crystal  symmetry  system  method  remark  result
Ti8CN4(10-11)  R-3m  top layer half a plane of N, then 4 Ti  r2SCAN  -  outer atoms move out from slab middle (N) -0.20 Å
Mn(H2PO4)2·2H2O(1 1 -1)  P21/c  top layer H, then half a plane of O, O, H, P, H, H2O, O, half a plane of O, H, H, O, O and O, from the bulk band edges  r²SCAN+U+rVV10  -  ionization potential 5.85 eV
ZnBr2  I41/acd  interstitial Zn  DD-RSH-CAM  further charges may be stable  transition level above valence band (+2/+1) 3.57 eV; transition level below conduction band (+2/+1) 2.58 eV; transition level above valence band (+1/0) 3.81 eV; transition level below conduction band (+1/0) 2.35 eV
YSeF  P21/m  (012) surface, ending in F over Se  r2SCAN  -  surface energy 0.56 J/m2
chalcopyrite AlGaN2  -  silicon dopant on a gallium site, under the most favorable growth conditions for the defect  r²SCAN with HSE06 band edges  -  formation energy with Fermi level at valence band top (charge +1) -2.51 eV; formation energy with Fermi level at valence band top (charge 0) 1.67 eV
rock-salt YS  Fm-3m  (111) surface, ending in half a plane of S over Y  r2SCAN  -  outer atoms move out from slab middle (S) -0.09 Å
InSiSe3  P-31m  selenium vacancy defect  r²SCAN+rVV10 with HSE06 band edges  -  transition level above valence band (+2/+1) 0.37 eV; transition level below conduction band (+2/+1) 1.27 eV; transition level above valence band (+1/0) 0.69 eV; transition level below conduction band (+1/0) 0.95 eV
spinel Rh2MgO4(1 0 0)  Fd-3m  top layer half a plane of Mg, then 2 O, from the bulk band edges  r2SCAN  -  ionization potential 4.54 eV
Sr3O5C  I4/mcm  fluorine dopant on an oxygen site, 4c site (0, 0, 0)  r²SCAN with HSE06 band edges  further charges may be stable  unpaired electrons (charge +1) 0.00; unpaired electrons (charge 0) 1
MoS2  -  iron interstitial migration, bulk 2H, +1 charge state, unpaired electrons: 3  RPA+ on r²SCAN's orbitals  this method missed its lab check  migration barrier (within the (0 0 1) plane) 0.38 eV
Sc3Si5  Fdd2  (031) surface, ending in Si over 2 Si  r2SCAN  -  work function 4.25 eV
Ga3InO6  Cm  self-localized electron  r2SCAN  The perfect crystal gains by a distortion that a defect or a carrier set off in another calculation, so it is probably unstable at 0 K, and these numbers are for the undistorted form; no self-trapped carrier was found  trapping energy 0.00 eV
HoB12(1 1 0)  Fm-3m  top layer half a plane of HoB2, then 5 B  r2SCAN  -  tensile surface stress averaged over directions 3.3 N/m
UCuCsSe3(0 1 0)  Cmcm  top layer Cs, then 2 Se, from the bulk band edges  r²SCAN+rVV10  -  electron affinity 1.97 eV
VLaO4  P21/c  zirconium dopant on a lanthanum site  r²SCAN with HSE06 band edges  further charges may be stable  unpaired electrons (charge +1) 0.00; unpaired electrons (charge 0) 1
2H-WSe2  -  defect pair of a nitrogen dopant on a selenium site and hydrogen in an interstitial position  HSE06  shallow levels aren't counted  only stable charge 0 e